DFT results

crystal & case & theory & remark & adsorbate-induced vacuum level shift relative to the adsorbate-free surface [eV] \\
\hline
bare AlN(10-10) & intact adsorbed CF2, coverage 1.08 per nm² & r2SCAN on r2SCAN+rVV10 geometries & at best metastable, as a reacted form is lower & 0.57 \\
hydroxylated monoclinic HfO2(001), with 7.6 bridging OH per nm² & intact adsorbed MoF6, coverage 0.95 per nm² & r2SCAN on r2SCAN+rVV10 geometries & at best metastable, as a reacted form is lower & 0.99 \\
clean wurtzite ZnO(10$\bar{1}$0) & adsorbed product of the step Sn(NMe2)4 → Sn(NMe2)3* + NMe2*, coverage 0.75 per nm² & r2SCAN on r2SCAN+rVV10 geometries & the product may have lower forms & -1.11 \\